DFT results

compound; space group; system; functional; remark; result
reaction 9 AlH3(N(CH3)3)(g) + Co2(CO)8(g) → Co2Al9(s) + 9 N(CH3)3(g) + 8 CO(g) + 27/2 H2(g); -; -; ωB97M-V with measured sublimation enthalpies and rev-vdW-DF2's formation energy of the solid; this method missed its lab check; ΔrH(298 K) -1.40 eV
YCoSi2 (yttrium cobalt silicide); #63; r2SCAN-optimized geometry with lattice parameters c < a < b; r²SCAN with spin–orbit coupling; -; "resistivity–mean free path product for transport along a, constant-λ approximation 11.3 ×10⁻¹⁶ Ω m²; b-axis ρ₀λ figure of merit in the constant-mean-free-path approximation 33.5 ×10⁻¹⁶ Ω m²; product of bulk resistivity and electron mean free path for current along c, with constant mean free path 8.69 ×10⁻¹⁶ Ω m²; resistivity-mean free path product ρλ in the constant-λ approximation (from the orientationally averaged conductivity) 12.8 ×10⁻¹⁶ Ω m²"
N_O in amorphous In-Ga-Zn-O (In:Ga:Zn = 1:1:4); -; O site whose first shell was Zn at 1.94, 1.99, 2.01 and 2.02 Å, electron chemical potential at the CBM, atomic chemical potentials set by ½N2 and ½O2; r2SCAN meta-GGA; "a learned potential made the glass; not checked against measurements, and a related check on crystals missed; one site in one model; may include the glass's own relaxation; includes a lasting rearrangement of the glass"; E_f (q = +1) 5.16 eV
gas-phase dissociative ionization e⁻ + InCl(OEt) → In(OEt) + Cl⁺ + 2 e⁻; -; -; ωB97M-V//ωB97X-D3(BJ); not checked against measurements; thermodynamic threshold energy at 0 K 15.03 eV
the reaction HCOOH* → CHOH* + O* on Ru(0001) precovered with 1.9 (EtCp) per nm²; -; 1.59 nm² cell; r²SCAN+rVV10//rev-vdW-DF2; the same calculation in rev-vdW-DF2 missed its lab check on clean surfaces' barriers; activation energy from the adsorbed reactant 0.70 eV
rhenium film strained to the in-plane lattice constant of bare MgO(100); -; 3 ML film; r²SCAN+rVV10; -; "work function 4.63 eV; nearest-neighbor distance from the first layer to substrate O 2.18 angstrom; atoms-in-molecules (AIM) charge per atom of the first layer -0.15 e; magnitude of the Hirshfeld spin moment per top-layer atom 0.00 μ_B; d-band centre of the outermost atomic layer, referenced to the Fermi energy -0.89 eV"
Hf0.5Zr0.5O2 with molybdenum on 12.5% of its cation sites and charge-compensating vacancies on 6.25% of its cation sites, in the polar orthorhombic Pca2_1 phase; -; cell and ions relaxed to zero stress, single Zr14Hf12Mo4O64 SQS cell; r2SCAN meta-GGA; not checked against measurements; "cell parameter a 5.444 angstrom; b-axis length 4.998 angstrom; unit-cell edge c 5.109 angstrom"
slab model of the tetragonal HfO2 (110) surface (P42/nmc, free-standing, 6 cation layers); -; hkl for a 3.6 × 3.6 × 5.2 Å cell, 2 O_ads (peroxo) per 26 Å² cell per side; HSE06 on r²SCAN+rVV10 geometries; "this method missed its lab check; the k-mesh can miss a band edge"; ionisation potential from the bulk valence band maximum averaged over the two faces 9.23 eV
the aqueous reaction CH3C(O)OOH + SiH4 → CH3COOH + SiH3(OH); -; undissociated molecules at 1 mol/L in pure water, no explicit solvent; ωB97M-V/SMD//B3LYP-D4; checked against only a few measurements; "ΔG_rxn at 25 °C -416.0 kJ/mol; reaction electronic energy -425.0 kJ/mol"
gaseous MoOBr2⁻; -; doublet, anion of: dibromooxomolybdenum; ωB97X-D3(BJ); -; "internuclear separation R(Mo–O) 1.654 angstrom; Mo–Br interatomic distance (central atom to ligand) 2.483 angstrom; Br–Mo–Br valence angle 123 °; angle between the Mo–Br and Mo–O bonds 118 °"
gas-phase dissociative electron attachment e⁻ + PCl2(OEt) → PCl2⁻ + OEt; -; -; PBE0-D3(BJ)//ωB97X-D3(BJ); "not checked against measurements; a structure keeps a stray imaginary mode"; thermodynamic threshold energy at 0 K 2.03 eV
intermediate of the gas-phase ligand exchange Ir(acac)(CO)2 + SiH2Cl2 → IrCl(CO)2 + SiH2ClOC(CH3)(CHC(CH3)(O)); -; "singlet, with both the old and the new bonds; acac: acetylacetonate"; ωB97X-D3(BJ); -; "separation of the silicon and oxygen atoms between which the reaction forms a bond 1.89 angstrom; MBO(Si–O) for the bond formed during the reaction 0.55"